DFT results

| formula | symmetry | method | result |
|---|---|---|---|
| orthorhombic La$_{2}$WO$_{6}$ | Fddd, orthorhombic | r²SCAN | density 7.17 g/cm³; energy above competing phases 199 meV/atom; cohesive energy 6.73 eV/atom |
| orthorhombic LiBeB$_{5}$As | Cmce, orthorhombic | r2SCAN+rVV10 | density 3.16 g/cm³; energy above competing phases 21 meV/atom; cohesive energy 5.27 eV/atom |
| CuBTe2 | I-42d | r2SCAN+rVV10 | density 6.39 g/cm³; cohesive energy 3.73 eV/atom |
| monoclinic TaVO$_{5}$ | P2/c, monoclinic | r2SCAN+U+rVV10 | density 6.71 g/cm³; energy above competing phases 33 meV/atom |
| rhombohedral Mo$_{3}$Te$_{3}$S | R$\bar{3}$, rhombohedral | r²SCAN | density 6.61 g/cm³; energy above competing phases 31 meV/atom; cohesive energy 4.21 eV/atom; states at Fermi level 0.56 per eV per atom |
| cubic Lu$_{15}$Co$_{16}$Ni$_{17}$ | F$\bar{4}$3m, cubic | r²SCAN | density 10.98 g/cm³; energy above competing phases 34 meV/atom; cohesive energy 4.88 eV/atom; states at Fermi level 0.60 per eV per atom |
| tetragonal Ba$_{3}$V$_{2}$O$_{7}$ | I4/mmm, tetragonal | r2SCAN+U | density 6.17 g/cm³; energy above competing phases 52 meV/atom |
| tetragonal TaPt$_{5}$Si | P4/mmm, tetragonal | r²SCAN | density 18.10 g/cm³; cohesive energy 6.57 eV/atom; states at Fermi level 0.61 per eV per atom |
| tetragonal Sr$_{3}$Ir$_{8}$Ge$_{7}$Si | P4mm, tetragonal | r²SCAN | density 10.53 g/cm³; energy above competing phases 75 meV/atom; cohesive energy 5.57 eV/atom; states at Fermi level 0.32 per eV per atom |
| trigonal LiCo$_{14}$Ni$_{6}$ | P$\bar{3}$m1, trigonal | r²SCAN | density 8.73 g/cm³; energy above competing phases 35 meV/atom; cohesive energy 4.54 eV/atom; states at Fermi level 0.56 per eV per atom |
| FeSiN2 | Cc | r²SCAN | density 4.54 g/cm³; energy above competing phases 72 meV/atom; cohesive energy 5.46 eV/atom |
| tetragonal Hf$_{4}$Ta$_{4}$GeSi$_{8}$As$_{3}$SeS$_{3}$ | P4mm, tetragonal | r²SCAN | density 8.93 g/cm³; energy above competing phases 26 meV/atom; states at Fermi level 0.21 per eV per atom |
| triclinic Ga$_{23}$Sn$_{6}$IrO$_{48}$ | P1, triclinic | r2SCANh | density 6.07 g/cm³; energy above competing phases 38 meV/atom |
| monoclinic LiCa$_{6}$Mg$_{4}$ScS$_{12}$ | C2, monoclinic | r2SCAN+rVV10 | density 2.67 g/cm³; energy above competing phases 33 meV/atom; cohesive energy 4.75 eV/atom |
| Li2Zn5TiS8 | P-4 | r²SCAN | density 3.35 g/cm³; cohesive energy 3.54 eV/atom |
| MnZn5In11AlSn6Sb24 | P1 | r²SCAN | density 5.52 g/cm³; energy above competing phases 13 meV/atom; cohesive energy 2.69 eV/atom |